| Compound | System | Theory | Remark | Soft phonon frequency for polarization along c [cm-1] | Fraction of the c-axis ionic permittivity due to the soft mode |
|---|---|---|---|---|---|
| rock-salt MgO with 1 Be for Mg in 16 formula units | (001) film at +2% biaxial strain, space group Cm, pseudocubic axes a ≤ b | DFT (LDA) | the same calculation in r2SCAN+rVV10 missed its lab check; r2SCAN+rVV10 missed a lab check of how strain shifts anatase's soft mode | 482 | 0.27 |